Relaxed structures from a DFT study of interstitial O near the interface of SiO2 on Si0.5Ge0.5(001) strained to Si

They can include metastable forms and reference structures, such as a clean host or a free molecule. Learned potentials proposed many of the starting structures, and made any amorphous part.

A periodic cell (Ge44H6O70Si89), relaxed in r2SCAN:
209
Lattice="10.8886 0 0 0 10.8886 0 0.5626 0.159 30.5215" pbc="T T T"
H 2.345 2.3 0.014
Si 2.413 6.561 0.021
O 8.384 2.708 0.232
Si 4.022 9.276 0.557
Si 1.504 1.32 0.721
Si 7.354 1.506 0.706
Si 9.439 3.835 0.84
Si 7.587 7.332 0.827
Si 9.392 8.99 0.839
O 5.042 4.266 1.272
Ge 5.663 8.254 1.959
Si 2.801 10.774 2.005
Ge 0.137 2.677 2.12
Ge 5.762 2.761 2.088
Si 8.296 5.477 2.098
Si 8.384 10.796 2.124
Si 2.053 6.188 2.247
Ge 0.276 7.984 2.286
Ge 4.118 1.43 3.329
Si 1.383 4.236 3.424
Ge 4.089 6.934 3.36
Si 6.868 9.631 3.493
Ge 9.621 1.359 3.553
Si 6.976 4.174 3.554
Ge 9.556 6.805 3.633
Si 1.482 9.587 3.551
Si 2.811 2.876 4.754
Ge 5.436 5.484 4.814
Ge 5.487 0.099 4.862
Si 8.305 2.808 4.915
Si 2.888 8.311 4.905
Si 8.186 8.268 4.897
Ge 10.941 5.418 5.009
Ge 0.095 10.893 4.959
Ge 1.502 1.474 6.237
Ge 6.933 1.43 6.276
Si 4.13 4.128 6.253
Ge 1.534 6.868 6.264
Ge 6.849 6.862 6.261
Si 9.571 9.546 6.311
Si 4.155 9.638 6.322
Si 9.584 4.089 6.387
Si 2.793 0.074 7.673
Ge 5.542 2.821 7.667
Ge 11.006 2.772 7.739
Si 2.82 5.459 7.683
Si 8.203 5.465 7.671
Ge 10.997 8.222 7.677
Ge 5.521 8.267 7.705
Si 8.246 10.905 7.689
Ge 4.143 1.433 9.061
Ge 9.587 1.377 9.118
Si 1.506 4.124 9.103
Si 6.915 4.138 9.103
Ge 4.144 6.849 9.104
Ge 9.594 6.817 9.055
Si 1.469 9.591 9.072
Si 6.915 9.585 9.103
Si 8.262 8.207 10.44
Si 2.847 2.797 10.498
Si 8.253 2.795 10.501
Ge 10.977 5.425 10.476
Ge 5.543 5.458 10.516
Si 2.8 8.257 10.48
Ge 5.506 10.935 10.473
Ge 10.979 10.873 10.521
Ge 1.523 1.389 11.886
Ge 6.871 1.434 11.901
Si 4.178 4.11 11.918
Si 9.62 4.098 11.907
Ge 1.492 6.815 11.863
Ge 6.968 6.842 11.899
Si 9.558 9.509 11.861
Si 4.13 9.607 11.879
Ge 10.918 8.133 13.237
Ge 5.548 8.276 13.218
Si 8.173 10.835 13.201
Ge 11.022 2.753 13.288
Si 8.302 5.437 13.313
Si 2.857 5.45 13.283
Si 2.825 10.913 13.347
Ge 5.523 2.814 13.403
Ge 9.561 1.268 14.529
Ge 4.232 6.878 14.637
Si 1.423 9.456 14.569
Si 1.548 4.097 14.672
Si 6.878 9.559 14.695
Ge 4.141 1.406 14.847
Si 6.99 4.156 14.763
Ge 9.613 6.79 14.782
Si 10.906 10.734 15.869
Si 8.337 2.671 16.003
Si 2.766 8.185 15.98
Ge 11.087 5.392 16.123
Ge 5.785 5.722 16.113
Si 8.252 8.257 16.087
Si 2.991 3.01 16.221
Ge 5.575 10.889 16.207
O 1.076 0.914 16.527
Si 10.057 3.603 17.278
Si 4.203 4.614 17.349
Si 7.281 1.158 17.442
Si 1.804 6.588 17.398
Si 3.948 9.587 17.39
Si 9.425 9.763 17.396
Si 0.793 1.995 17.703
O 2.28 2.659 17.717
Ge 6.946 7.16 17.749
O 3.045 5.646 17.912
O 8.387 10.93 17.932
H 3.046 10.525 18.117
O 4.989 3.964 18.616
H 9.66 3.97 18.649
O 1.101 7.223 18.72
O 9.974 8.961 18.723
O 6.765 1.981 18.753
Si 5.342 8.498 18.867
O 11.219 1.134 18.993
Si 6.287 3.394 19.38
O 7.524 4.451 19.391
O 9.589 6.397 19.446
Si 10.623 7.658 19.454
Si 8.007 5.999 19.624
O 5.962 9.784 19.698
O 4.806 7.449 20.02
Si 10.936 1.169 20.58
O 9.346 1.091 20.931
O 5.796 3.123 20.878
O 11.042 8.092 20.954
O 0.668 2.55 21.107
O 4.691 0.732 21.227
O 7.743 6.281 21.213
Si 5.668 10.339 21.194
O 0.74 10.73 21.213
O 3.24 2.855 21.581
Si 4.596 7.6 21.625
Si 4.725 2.271 21.731
O 1.59 4.919 21.784
O 7.076 10.788 21.814
O 3.062 7.209 21.943
Si 10.991 9.405 21.9
Si 1.75 3.304 22.03
O 4.953 9.135 22.023
Si 8.62 0.2 22.086
O 9.421 9.688 22.202
O 5.536 6.6 22.476
Si 2.326 6.007 22.73
Si 7.039 6.035 22.657
O 7.032 4.472 23.113
O 5.298 2.386 23.241
O 0.913 9.139 23.265
O 8.719 0.99 23.478
O 1.384 2.861 23.54
O 3.434 5.127 23.516
O 7.762 6.894 23.824
O 1.355 6.622 23.856
Si 6.248 3.407 24.07
H 1.814 3.284 24.288
Si 0.752 8.012 24.413
O 10.084 7.761 24.655
Si 8.174 1.175 24.976
O 7.239 2.504 24.981
O 5.302 4.272 25.048
Si 3.927 5.093 25.042
Si 8.695 7.133 25.121
O 7.368 10.73 25.465
O 4.165 6.587 25.594
O 2.733 4.333 25.847
O 8.933 5.694 25.849
O 1.461 8.486 25.77
O 9.485 1.412 25.886
O 5.576 8.799 26.145
O 8.071 8.222 26.151
H 2.987 10.434 26.299
Si 7.046 9.447 26.412
O 1.003 2.472 26.605
Si 4.722 7.559 26.765
Si 2.303 9.285 26.902
Si 10.357 2.109 27.04
Si 2.226 3.422 27.086
Si 9.269 5.108 27.322
O 9.63 3.525 27.386
O 5.818 3.924 27.522
O 3.426 8.235 27.486
O 3.488 2.532 27.55
O 5.664 6.641 27.727
O 10.546 5.949 27.895
O 5.675 1.238 27.958
O 1.292 9.832 28.049
O 7.117 9.947 27.965
O 10.437 1.009 28.237
Si 4.978 2.678 28.158
O 7.957 5.357 28.231
O 1.743 4.363 28.299
Si 6.346 5.272 28.335
Si 6.35 11.009 28.921
Si 0.749 5.438 28.983
Si 11.258 10.732 29.03
O 1.63 6.652 29.598
O 4.909 3.047 29.74
O 10.261 9.726 29.837
O 5.213 10.254 29.801
O 7.388 0.889 29.894
H 7.802 7.215 29.929
O 3.956 5.558 29.985
O 1.275 0.594 30.123
O 10.789 4.701 30.133
Si 5.238 4.59 30.241
O 3.633 8.227 30.471

A periodic cell (Ge44H6O70Si89), relaxed in r2SCAN:
209
Lattice="10.8886 0 0 0 10.8886 0 0.5626 0.159 30.5215" pbc="T T T"
O 2.878 8.174 0.147
O 8.392 2.655 0.284
Si 4.455 4.098 0.644
Si 1.739 7.065 0.581
Si 3.968 9.312 0.637
Si 1.335 1.25 0.687
Si 7.325 1.507 0.802
Si 9.433 3.807 0.845
Si 7.519 7.349 0.782
Si 9.153 9.101 0.77
Si 2.857 5.385 1.86
Si 8.304 5.493 2.027
Ge 0.162 8.199 1.951
Ge 5.643 8.23 1.964
Si 2.819 10.872 1.992
Ge 0.136 2.664 2.148
Ge 5.74 2.749 2.078
Si 8.323 10.809 2.164
Ge 4.235 6.758 3.319
Ge 4.22 1.363 3.376
Si 1.567 4.088 3.389
Ge 9.727 6.785 3.437
Si 1.505 9.537 3.418
Si 7.023 4.144 3.491
Si 6.9 9.549 3.509
Ge 9.67 1.285 3.559
Si 2.892 8.169 4.742
Si 2.903 2.761 4.795
Si 8.326 8.185 4.809
Si 8.347 2.761 4.861
Ge 0.196 5.393 4.851
Ge 5.57 5.424 4.851
Ge 0.173 10.805 4.927
Ge 5.543 10.887 4.888
Ge 1.569 1.376 6.232
Si 4.204 4.078 6.249
Ge 1.585 6.816 6.219
Ge 6.993 6.816 6.234
Si 4.167 9.499 6.229
Ge 6.981 1.392 6.25
Si 9.686 4.066 6.262
Si 9.63 9.489 6.275
Si 8.32 5.403 7.628
Ge 0.164 8.17 7.645
Ge 5.59 8.205 7.641
Si 2.857 10.848 7.636
Si 8.303 10.864 7.649
Ge 0.175 2.736 7.67
Ge 5.602 2.77 7.663
Si 2.879 5.42 7.65
Ge 4.197 1.355 9.022
Ge 9.664 6.768 9.037
Ge 9.645 1.348 9.071
Si 1.557 4.08 9.06
Si 6.998 4.094 9.066
Ge 4.214 6.806 9.067
Si 1.522 9.528 9.053
Si 6.959 9.547 9.057
Si 2.899 2.744 10.449
Si 8.309 8.169 10.398
Si 8.316 2.753 10.478
Ge 5.615 5.418 10.477
Ge 11.043 5.382 10.461
Si 2.863 8.208 10.458
Ge 11.034 10.842 10.481
Ge 5.564 10.889 10.456
Si 9.602 9.482 11.82
Ge 1.569 1.359 11.856
Ge 6.923 1.404 11.882
Si 4.229 4.074 11.869
Si 9.67 4.068 11.891
Ge 1.546 6.782 11.853
Ge 7.015 6.817 11.873
Si 4.177 9.571 11.863
Ge 10.959 8.118 13.215
Ge 5.591 8.244 13.206
Si 8.227 10.804 13.178
Ge 11.076 2.727 13.268
Si 2.916 5.413 13.259
Si 8.346 5.418 13.293
Si 2.87 10.89 13.325
Ge 5.569 2.801 13.375
Ge 9.609 1.248 14.506
Ge 4.274 6.848 14.631
Si 1.456 9.448 14.556
Si 1.596 4.077 14.656
Si 6.919 9.54 14.675
Ge 4.177 1.404 14.819
Si 7.024 4.152 14.75
Ge 9.642 6.782 14.769
Si 10.934 10.722 15.869
Si 8.379 2.66 15.967
Si 2.8 8.168 15.96
Ge 11.129 5.384 16.095
Ge 5.82 5.71 16.136
Si 8.258 8.232 16.093
Si 3.029 2.999 16.22
Ge 5.625 10.9 16.169
O 1.075 0.889 16.585
Si 10.078 3.61 17.254
Si 3.97 9.624 17.328
Si 7.318 1.173 17.426
Si 4.235 4.6 17.37
Si 1.831 6.58 17.392
Si 9.433 9.752 17.371
Si 0.81 2.008 17.728
O 2.304 2.658 17.71
Ge 6.935 7.187 17.798
O 3.067 5.634 17.91
O 8.411 10.932 17.92
H 3.056 10.575 18.02
H 9.63 4.003 18.602
O 6.811 2.017 18.729
O 5.006 3.975 18.663
O 1.107 7.202 18.712
O 9.993 8.956 18.696
Si 5.306 8.574 18.865
O 0.364 1.218 19.068
Si 6.311 3.396 19.414
Si 10.632 7.659 19.44
O 7.527 4.48 19.474
O 9.591 6.403 19.465
Si 8.01 6.03 19.687
O 5.902 9.855 19.727
O 4.655 7.559 19.985
Si 10.933 1.234 20.647
O 5.835 3.062 20.906
O 11.037 8.123 20.934
O 9.332 1.177 20.962
O 0.674 2.59 21.23
Si 5.622 10.39 21.236
O 4.613 0.758 21.342
O 7.782 6.344 21.283
O 0.693 10.765 21.269
O 3.263 2.962 21.593
Si 4.519 7.65 21.598
Si 4.717 2.314 21.793
O 7.023 10.905 21.827
Si 10.902 9.424 21.881
O 1.589 4.961 21.96
O 3 7.277 22.003
Si 8.581 0.259 22.081
Si 1.781 3.342 22.127
O 4.955 9.15 22.054
O 9.319 9.707 22.099
O 5.46 6.574 22.331
Si 6.954 6.078 22.662
Si 2.339 6.076 22.862
O 6.977 4.517 23.107
O 5.244 2.486 23.32
O 0.711 9.123 23.298
O 8.742 0.98 23.509
O 1.512 2.839 23.637
O 3.504 5.269 23.645
O 7.457 6.928 23.946
O 1.391 6.696 24.007
Si 6.234 3.491 24.128
H 1.967 3.268 24.369
Si 0.508 7.979 24.418
O 9.88 7.488 24.471
Si 8.171 1.242 24.987
O 7.294 2.607 24.971
O 5.367 4.365 25.187
Si 3.971 5.17 25.179
Si 8.478 7.176 25.174
O 7.247 10.878 25.463
O 4.138 6.641 25.822
O 9.472 1.413 25.937
O 2.782 4.304 25.875
O 0.902 8.57 25.853
H 2.245 10.727 25.939
O 8.614 5.847 26.104
O 8.045 8.441 26.089
O 5.493 8.921 26.145
Si 6.954 9.592 26.409
O 0.965 2.543 26.684
Si 1.821 9.568 26.73
Si 4.425 7.896 26.8
Si 10.303 2.2 27.072
Si 2.182 3.504 27.146
O 3.102 8.698 27.202
O 9.593 3.628 27.28
Si 9.163 5.168 27.464
O 3.367 2.597 27.744
O 6.208 6.723 27.946
O 7.016 10.111 27.947
O 5.606 4.068 27.968
O 10.434 6.032 28.012
O 1.007 10.051 28.033
O 1.752 4.59 28.249
O 5.543 1.401 28.271
O 4.896 7.302 28.281
O 10.312 1.244 28.387
Si 4.764 2.787 28.517
O 7.99 5.109 28.578
Si 6.4 5.271 28.713
Si 6.273 0.169 29.028
Si 0.692 5.508 29.043
Si 10.966 10.822 29.096
O 1.516 6.703 29.749
O 9.881 9.785 29.718
O 5.17 10.189 29.834
H 7.787 7.288 29.871
O 7.345 0.841 30.025
O 4.504 3.12 30.085
O 10.824 4.574 30.109
H 2.495 2.269 30.184
O 5.922 5.313 30.259
O 0.925 0.37 30.396

A periodic cell (Ge44H6O70Si89, charge -2), relaxed in r2SCAN:
209
Lattice="10.8886 0 0 0 10.8886 0 0.5626 0.159 30.5215" pbc="T T T"
H 2.334 2.357 0.164
Si 4.655 4.05 0.151
Si 2.505 6.401 0.153
O 8.347 2.694 0.259
Si 4.03 9.193 0.544
Si 1.478 1.326 0.772
Si 7.276 1.544 0.779
Si 7.58 7.386 0.816
Si 9.397 3.826 0.869
Si 9.335 9.055 0.882
Ge 5.574 2.832 2.008
Ge 5.666 8.268 1.986
Si 2.763 10.704 1.974
Si 8.259 5.503 2.062
Ge 0.09 2.671 2.158
Si 8.325 10.825 2.158
Ge 0.227 8.013 2.271
Si 2.005 6.224 2.352
Ge 4.074 1.389 3.318
Ge 4.075 6.943 3.407
Si 1.36 4.224 3.45
Si 6.876 4.204 3.461
Si 6.854 9.629 3.528
Ge 9.57 1.362 3.593
Ge 9.52 6.808 3.627
Si 1.453 9.574 3.563
Si 2.784 2.853 4.748
Ge 5.441 5.49 4.844
Ge 5.456 0.091 4.874
Si 8.209 2.846 4.856
Si 2.854 8.315 4.921
Si 8.168 8.268 4.907
Ge 10.904 5.413 5.014
Ge 10.966 10.886 4.971
Ge 1.475 1.476 6.248
Si 4.101 4.119 6.242
Ge 6.901 1.45 6.267
Ge 1.503 6.865 6.27
Ge 6.846 6.871 6.288
Si 9.544 9.544 6.318
Si 4.119 9.638 6.336
Si 9.508 4.089 6.36
Si 2.763 0.074 7.679
Ge 5.508 2.832 7.664
Ge 10.954 2.789 7.711
Si 2.79 5.449 7.666
Si 8.172 5.467 7.671
Ge 10.97 8.231 7.678
Ge 5.495 8.277 7.708
Si 8.212 10.914 7.665
Ge 4.119 1.431 9.066
Ge 9.555 1.377 9.108
Si 1.48 4.118 9.087
Si 6.899 4.133 9.099
Ge 4.115 6.84 9.098
Ge 9.569 6.814 9.055
Si 1.456 9.585 9.073
Si 6.904 9.59 9.094
Si 8.246 8.217 10.426
Si 2.82 2.803 10.487
Si 8.234 2.798 10.492
Ge 10.971 5.423 10.472
Ge 5.531 5.452 10.508
Si 2.785 8.261 10.472
Ge 5.495 10.927 10.466
Ge 10.961 10.869 10.509
Ge 1.511 1.382 11.873
Ge 6.866 1.43 11.897
Si 4.16 4.104 11.904
Si 9.605 4.097 11.894
Ge 1.49 6.81 11.855
Ge 6.961 6.841 11.886
Si 9.542 9.507 11.854
Si 4.112 9.603 11.866
Ge 10.913 8.14 13.22
Ge 5.54 8.283 13.204
Si 8.165 10.829 13.196
Ge 11.015 2.761 13.267
Si 2.849 5.446 13.261
Si 8.288 5.434 13.293
Si 2.813 10.906 13.331
Ge 5.512 2.816 13.391
Ge 9.56 1.266 14.518
Ge 4.222 6.875 14.624
Si 1.42 9.454 14.56
Si 1.549 4.096 14.653
Si 6.873 9.556 14.692
Ge 4.125 1.402 14.838
Si 6.987 4.155 14.752
Ge 9.603 6.791 14.763
Si 10.898 10.726 15.855
Si 8.33 2.669 15.986
Si 2.763 8.184 15.964
Ge 11.092 5.401 16.094
Ge 5.788 5.725 16.097
Si 8.251 8.26 16.075
Si 2.994 3.022 16.2
Ge 5.572 10.891 16.199
O 1.069 0.896 16.537
Si 10.053 3.615 17.242
Si 4.207 4.622 17.334
Si 7.282 1.154 17.43
Si 1.809 6.583 17.377
Si 3.951 9.573 17.38
Si 9.417 9.764 17.38
Si 0.788 2.013 17.67
O 2.278 2.667 17.701
Ge 6.957 7.15 17.74
O 3.051 5.65 17.923
O 8.386 10.931 17.948
H 3.06 10.494 18.146
O 4.989 3.969 18.616
H 9.679 3.974 18.624
O 1.101 7.216 18.707
O 9.969 8.966 18.722
O 6.765 1.976 18.754
Si 5.348 8.479 18.852
O 11.216 1.192 18.993
Si 6.294 3.397 19.362
O 7.539 4.444 19.386
Si 10.631 7.666 19.438
O 9.597 6.404 19.477
Si 8.012 5.997 19.621
O 5.959 9.777 19.686
O 4.831 7.446 20.044
Si 10.953 1.211 20.572
O 5.818 3.14 20.878
O 11.077 8.116 20.934
O 9.37 1.131 20.953
O 0.693 2.579 21.132
O 4.718 0.743 21.224
O 7.751 6.235 21.228
Si 5.687 10.342 21.174
O 0.769 10.766 21.18
O 3.268 2.871 21.602
Si 4.63 7.611 21.642
Si 4.755 2.281 21.727
O 1.625 4.934 21.846
O 7.107 10.776 21.778
Si 11.037 9.435 21.864
O 3.1 7.217 21.984
O 4.976 9.152 22.03
Si 8.641 0.208 22.077
Si 1.78 3.316 22.057
O 9.471 9.714 22.192
O 5.572 6.631 22.518
Si 7.067 6.037 22.681
Si 2.356 6.031 22.784
O 5.323 2.379 23.241
O 7.021 4.488 23.195
O 0.998 9.187 23.214
O 8.69 0.976 23.482
O 1.422 2.851 23.564
O 3.456 5.163 23.594
O 7.835 6.904 23.817
O 1.364 6.672 23.88
Si 6.245 3.385 24.113
H 1.816 3.288 24.323
Si 0.803 8.1 24.393
O 10.116 7.94 24.613
Si 8.174 1.14 24.992
O 7.233 2.468 25.015
O 5.277 4.192 25.122
Si 3.936 5.072 25.123
Si 8.794 7.178 25.089
O 7.392 10.683 25.49
O 9.204 5.742 25.736
O 4.23 6.541 25.705
O 1.525 8.575 25.741
O 9.506 1.392 25.861
O 2.711 4.338 25.903
O 8.115 8.183 26.172
O 5.625 8.745 26.258
H 3.058 10.468 26.397
Si 7.096 9.412 26.474
O 1.048 2.394 26.577
Si 4.739 7.531 26.886
Si 2.331 9.318 26.942
Si 10.386 2.09 27.012
Si 2.255 3.344 27.106
Si 9.406 5.135 27.229
O 9.693 3.536 27.3
O 3.56 2.488 27.496
O 3.416 8.23 27.522
O 5.828 3.946 27.657
O 5.737 1.209 27.939
O 10.681 5.906 27.89
O 5.615 6.611 27.911
O 8.017 5.456 27.969
O 7.191 9.942 28.009
O 1.278 9.843 28.056
O 10.415 1.009 28.218
Si 5.015 2.634 28.189
O 1.749 4.188 28.37
Si 6.47 5.283 28.352
Si 0.813 5.336 29.032
Si 11.263 10.769 29.048
Si 6.363 10.982 28.956
O 1.794 6.474 29.623
O 4.887 2.869 29.776
O 5.199 10.181 29.76
O 6.46 5.012 29.949
H 7.82 7.327 29.902
O 10.283 9.79 29.882
O 1.319 0.708 30.04
O 7.335 0.886 29.964
O 10.752 4.67 30.136
O 4.003 5.256 30.343
O 3.779 8.035 30.454

A periodic cell (Ge44H6O70Si89, charge -2), relaxed in r2SCAN:
209
Lattice="10.8886 0 0 0 10.8886 0 0.5626 0.159 30.5215" pbc="T T T"
O 2.84 8.185 0.107
O 8.423 2.623 0.218
Si 4.262 4.49 0.413
Si 1.662 7.133 0.613
Si 3.938 9.309 0.638
Si 1.376 1.232 0.73
Si 7.37 1.459 0.741
Si 9.165 9.083 0.746
Si 7.537 7.317 0.802
Si 9.464 3.748 0.853
O 5.548 4.114 1.268
Si 2.737 5.457 1.889
Ge 5.634 8.214 1.941
Si 8.34 5.442 2.035
Ge 0.136 8.252 2.002
Si 2.822 10.84 2.033
Si 8.336 10.771 2.132
Ge 0.129 2.607 2.182
Ge 5.952 2.623 2.236
Ge 4.228 6.747 3.317
Ge 4.206 1.373 3.386
Si 1.548 4.067 3.4
Ge 9.733 6.767 3.449
Si 1.524 9.525 3.475
Si 6.898 9.533 3.486
Ge 9.659 1.237 3.589
Si 7.172 4.101 3.614
Si 2.902 2.769 4.803
Ge 5.589 5.383 4.831
Si 2.918 8.154 4.766
Si 8.319 8.177 4.795
Ge 0.2 5.373 4.876
Ge 5.557 10.875 4.884
Si 8.435 2.723 4.965
Ge 0.181 10.781 4.965
Ge 1.611 6.793 6.239
Ge 7.006 6.798 6.234
Si 4.181 9.489 6.246
Ge 1.587 1.373 6.255
Ge 7 1.359 6.281
Si 9.74 4.048 6.342
Si 4.217 4.064 6.258
Si 9.622 9.455 6.287
Si 8.323 5.381 7.635
Ge 0.169 8.152 7.647
Ge 5.605 8.192 7.645
Si 2.867 10.825 7.643
Ge 0.213 2.723 7.727
Ge 5.608 2.755 7.668
Si 2.897 5.389 7.661
Si 8.309 10.822 7.663
Ge 4.2 1.339 9.031
Ge 9.661 6.754 9.045
Ge 9.645 1.326 9.083
Si 1.598 4.065 9.096
Si 7.013 4.074 9.07
Ge 4.218 6.793 9.074
Si 1.535 9.508 9.054
Si 6.976 9.519 9.076
Si 8.322 8.154 10.409
Si 2.924 2.729 10.472
Si 8.324 2.742 10.476
Ge 5.623 5.391 10.475
Ge 11.053 5.361 10.462
Si 2.87 8.199 10.455
Ge 11.041 10.809 10.486
Ge 5.57 10.86 10.45
Si 9.612 9.457 11.837
Ge 1.583 1.334 11.86
Ge 6.938 1.382 11.878
Si 4.246 4.054 11.887
Si 9.675 4.051 11.891
Ge 1.568 6.759 11.853
Ge 7.026 6.794 11.876
Si 4.172 9.558 11.858
Ge 10.979 8.099 13.212
Ge 5.596 8.238 13.195
Si 8.234 10.78 13.175
Ge 11.087 2.719 13.259
Si 2.924 5.384 13.257
Si 8.352 5.393 13.288
Si 2.876 10.863 13.326
Ge 5.584 2.781 13.381
Ge 9.611 1.236 14.496
Ge 4.267 6.845 14.623
Si 1.469 9.428 14.56
Si 1.604 4.063 14.659
Si 6.922 9.53 14.674
Ge 4.175 1.392 14.823
Si 7.034 4.139 14.752
Ge 9.649 6.766 14.761
Si 10.934 10.702 15.846
Si 8.39 2.648 15.963
Si 2.806 8.161 15.974
Ge 11.139 5.378 16.096
Ge 5.819 5.704 16.112
Si 8.279 8.234 16.072
Si 3.033 2.991 16.218
Ge 5.629 10.888 16.173
O 1.088 0.872 16.552
Si 10.091 3.596 17.246
Si 3.986 9.604 17.349
Si 7.329 1.16 17.417
Si 4.233 4.606 17.352
Si 1.834 6.575 17.405
Si 9.442 9.75 17.363
Si 0.816 1.984 17.692
O 2.313 2.627 17.716
Ge 6.95 7.178 17.76
O 3.074 5.633 17.938
O 8.418 10.921 17.935
H 3.085 10.545 18.074
O 5.02 3.974 18.641
H 9.663 3.969 18.609
O 6.828 2.01 18.731
O 1.116 7.199 18.74
O 9.995 8.957 18.705
Si 5.35 8.555 18.87
O 11.238 1.162 19.017
Si 6.327 3.402 19.382
Si 10.634 7.664 19.446
O 7.546 4.48 19.469
O 9.596 6.406 19.487
Si 8.003 6.044 19.645
O 5.939 9.846 19.741
O 4.759 7.531 20.03
Si 10.912 1.219 20.586
O 9.316 1.16 20.931
O 5.836 3.091 20.881
O 11.016 8.138 20.955
O 0.638 2.599 21.131
O 7.725 6.391 21.235
Si 5.629 10.407 21.227
O 4.626 0.783 21.304
O 0.688 10.78 21.257
O 3.229 2.963 21.496
Si 4.544 7.674 21.627
Si 4.693 2.345 21.729
O 1.544 4.981 21.79
Si 10.912 9.446 21.896
O 7.022 10.906 21.86
Si 1.745 3.366 22.009
O 3.008 7.288 21.963
Si 8.581 0.287 22.092
O 4.922 9.197 22.058
O 9.339 9.746 22.175
O 5.479 6.663 22.47
Si 2.272 6.074 22.735
Si 6.992 6.133 22.657
O 6.991 4.561 23.076
O 5.181 2.554 23.267
O 0.765 9.167 23.299
O 8.734 1.082 23.486
O 1.454 2.892 23.527
O 3.393 5.195 23.508
O 1.28 6.668 23.859
O 7.646 6.963 23.888
Si 6.185 3.551 24.063
H 1.919 3.302 24.262
Si 0.623 8.028 24.433
O 9.974 7.717 24.721
O 7.192 2.641 24.938
Si 8.112 1.306 24.954
Si 3.875 5.188 25.041
O 5.316 4.471 25.076
Si 8.533 7.237 25.214
O 7.233 10.888 25.364
O 3.956 6.714 25.562
O 2.74 4.304 25.795
O 1.308 8.533 25.789
O 9.35 1.534 25.963
O 5.417 8.969 25.958
O 8.675 5.859 26.069
O 7.931 8.435 26.133
H 2.7 10.608 26.192
Si 6.859 9.639 26.33
O 0.765 2.765 26.646
Si 4.555 7.768 26.644
Si 2.114 9.441 26.862
Si 10.17 2.284 27.133
Si 2.042 3.647 27.102
O 3.316 8.474 27.418
O 9.35 3.642 27.504
Si 8.943 5.22 27.541
O 5.555 6.893 27.562
O 3.132 2.691 27.806
O 5.311 4.19 27.774
O 6.821 10.215 27.846
O 1.112 9.957 28.019
O 1.622 4.854 28.075
O 10.162 6.058 28.23
O 10.369 1.183 28.309
O 5.373 1.512 28.284
O 7.566 5.369 28.373
Si 5.96 5.562 28.385
Si 4.589 2.909 28.482
Si 6.145 0.262 28.993
Si 0.575 5.567 29.085
Si 11.056 10.785 29.054
O 9.963 9.769 29.689
O 1.383 6.766 29.8
O 5.103 10.239 29.828
O 7.288 0.905 29.93
O 5.335 5.779 29.855
H 7.783 7.212 29.901
O 4.455 3.315 30.04
O 10.931 4.462 30.12
O 1.027 0.399 30.309
H 2.604 2.289 30.311
